At the HSE06 hybrid DFT level, Ni9GeSb2 (P4/mmm, tetragonal) (under uniaxial strain of -2% in the [001] direction) shows a density of states within about 0.4 eV of the Fermi level of 0.421 states/eV per atom, an energy relative to the unstrained cell of 2.587 meV/atom and a uniaxial stress, positive in tension of -3.241 GPa.
According to DFT (PBEsol), CoPdCu4Zn6 (I4/mmm, tetragonal) has a density of states within about 0.4 eV of the Fermi level of 0.370 states/eV per atom.
According to optB88-vdW, Ta8Co2AlGa (P422, tetragonal) has a density of states within about 0.4 eV of the Fermi level of 0.839 states/eV per atom.
At the DFT (PBEsol) level, Ir2CoPdSi2 (P3m1, trigonal) (biaxially strained by -2% in the (0001) plane) shows a density of states within about 0.4 eV of the Fermi level of 0.636 states/eV per atom, a spin polarisation near the Fermi level of -26.99 %, a largest spin moment on one atom of 1.173 μB, an energy relative to the unstrained cell of 13.34 meV/atom and a mean in-plane stress, positive in tension of -8.125 GPa.
According to BEEF-vdW, Cu2GeSe3 (copper germanium selenide) (Fdd2, orthorhombic) (at a pressure of 2 GPa) has a density of states within about 0.4 eV of the Fermi level of 0.148 states/eV per atom.
At the r2SCAN meta-GGA level, VAu2 (Cmcm, orthorhombic) (under uniaxial strain of -1.5% in the [100] direction) shows a density of states within about 0.4 eV of the Fermi level of 0.601 states/eV per atom and a largest spin moment on one atom of 2.137 μB.
According to r2SCAN meta-GGA, Rb2MoWCl12 (R-3m, rhombohedral) (biaxially strained by +4.5% in the (0001) plane) (remark: doubtful: the average over energy may be far from the value at the Fermi level itself, and can even change the other way) has a density of states within about 0.4 eV of the Fermi level of 0.467 states/eV per atom.
At the DFT (PBEsol) level, Ag6SeO6 (R-3) (-1% biaxial strain in the (11-20) plane) shows a density of states within about 0.4 eV of the Fermi level of 0.224 states/eV per atom, an energy relative to the unstrained cell of 0.777 meV/atom and a mean in-plane stress, positive in tension of -0.806 GPa.
At the DFT (PBEsol) level, HfMn3Li8 (P3m1) (on the lattice of HfMn3Zn8) shows a density of states within about 0.4 eV of the Fermi level of 0.954 states/eV per atom, a spin polarisation near the Fermi level of -53.32 % and a largest spin moment on one atom of 3.645 μB.
At the r2SCAN meta-GGA level, ordered PdSe0.875S0.125 (P1, triclinic) (at a pressure of 4.5 GPa) (remark: doubtful: the average over energy may be far from the value at the Fermi level itself, and can even change the other way) shows a density of states within about 0.4 eV of the Fermi level of 0.303 states/eV per atom.
According to r2SCAN meta-GGA, MnAu8Cu2 (C2/m, monoclinic) has a density of states within about 0.4 eV of the Fermi level of 0.289 states/eV per atom, a spin polarisation near the Fermi level of -3.81 % and a largest spin moment on one atom of 4.374 μB.
At the DFT (PBEsol) level, Ti2Ru2CoCuAl2 (P-4m2, tetragonal) (P-4m2-ordered, unlike-pair fraction 100%) shows a density of states within about 0.4 eV of the Fermi level of 0.568 states/eV per atom.